Simulation summary

crystal, space group, theory, remark, ΔE_mix vs. R3 Zn3Al2Se6 and R3 Cd3Al2Se6 [meV atom⁻¹]
triclinic zinc cadmium aluminum selenide ZnCd2Al2Se6, P1, HSE06, doubtful: it includes the strain energy of another functional's geometry, 1.483